First-principles data

- CdMgGe2O6 (No. 146): PBE mean electron effective mass 0.25 electron masses